compound, symmetry, system, theory, remark, result
triclinic Ru₃Pt₃Ag₄Cu₄, No. 2, -, HSEsol, -, calculated Eg 0.00 eV
trigonal TiPtSe₃Te, No. 156, "neutral selenium monovacancy (VSe) (site 1 of 3), 24-atom cell", rVV10, "doubtful: the average over energy may be far from the value at the Fermi level itself, and can even change the other way", DOS within ~0.4 eV of EF 0.597 states/eV per atom
tetragonal Na₂CdTiO₄, No. 82, "(100) facet, 10.2 Å film", DFT-r2SCAN, -, γ_surf 0.95 J m-2
ZrNiGa, P-62m, "Hf substituting for Zr, 1 in 9", N12, -, DOS within ~0.4 eV of EF 0.522 states/eV per atom
rhombohedral Hf₂Ti₃Al₂C₃, No. 160, "substitutional boron impurity at the carbon site (BC) (next to 6 Hf), 1 in 12", DFT-PBEsol, -, substitution energy 1.57 eV
FeCo4Ga3, P4/mmm, "neutral Co vacancy (14-fold site), 32-atom cell", DFT-r2SCAN, doubtful, average outward movement of the atoms coordinating the defect site -0.032 angstrom; max. displacement of host atoms 0.066 angstrom
tetragonal LaRhP, No. 109, "(110) facet, 5.8 Å film", optB88-vdW, -, WF 3.58 eV
cubic CaLaPdAu, No. 216, -, rMS-RPBEl, -, DOS within ~0.2 eV of EF 0.595 states/eV per atom; average Fermi velocity 5.851 10⁵ m/s
W2AlInO8, Cm, -, DFT-PBEsol, -, formation energy per atom -2.22 eV/atom
Zr4InSiC2, P-6m2, "neutral Zr-on-In antisite, 32-atom cell", DFT-PBEsol, -, DOS within ~0.4 eV of EF 0.432 states/eV per atom
rhombohedral ScInO, No. 166, "(101̄1) facet, 8.9 Å film", DFT-PBEsol, -, DOS within ~0.2 eV of EF 0.375 states/eV per atom
orthorhombic TiV₂C, No. 63, "(010) facet, 8.6 Å film", DFT-r2SCAN, -, WF 3.92 eV
trigonal Hf₂NbS₃Te₃, No. 156, "neutral tellurium monovacancy (VTe) (site 3 of 3), 36-atom cell, from the pure elements", r2SCAN+D3(BJ), -, defect formation energy 2.92 eV
CaAs2, P21/m, -, DFT-r2SCAN, -, shortest interatomic distance 2.499 angstrom
monoclinic Na₂Cu₂ZrS₄, No. 12, "(010) facet, 7.4 Å film", HSE12s, -, ionization potential 5.58 eV
monoclinic SrMoGeO₅, No. 15, "neutral interstitial hydrogen atom (Hᵢ), 32-atom cell", DFT-r2SCAN, -, max. displacement of host atoms 0.348 angstrom
orthorhombic TaNb₂W₅, No. 63, -, DFT-PBEsol, -, mean atomic volume 16.3 Å^3/atom
Zr2PdAl, P4/mmm, "(110) surface, 6.4 Å film", DFT (LDA), -, DOS within ~0.2 eV of EF 0.860 states/eV per atom
ZrTaSi, P4/nmm, -, vdW-DF3-opt2, doubtful: it includes the strain energy of another functional's geometry, formation energy per atom -0.70 eV/atom
MnTeMoO₆, -, "substitutional nitrogen impurity at the oxygen site (NO) (3-fold site) in a sheet, 1 in 24", DFT-HSE06, not the ground state; doubtful, electron affinity 5.51 eV
GaB3N4, P-43m, -, PBEsol+D3, -, B0 324 GPa
ZrIr₄Sn₆, -, "thin (001)-oriented layer, about 10 Å thick (on the ordered crystal's own axes), with Pb for the outermost Sn", DFT-r2SCAN, -, calculated Eg 0.00 eV
trigonal InGa₆AlN₈, No. 156, -, DFT-HSE06, -, calculated widest gap in the density of states around EF 2.097 eV; calculated energy of the lowest unoccupied state relative to the highest occupied state 2.097 eV
orthorhombic Al₆As₅Sb, No. 21, "neutral arsenic monovacancy (VAs) (site 2 of 3), 24-atom cell, from the pure elements", PET-OMat-S (machine-learned potential), -, defect formation energy 3.60 eV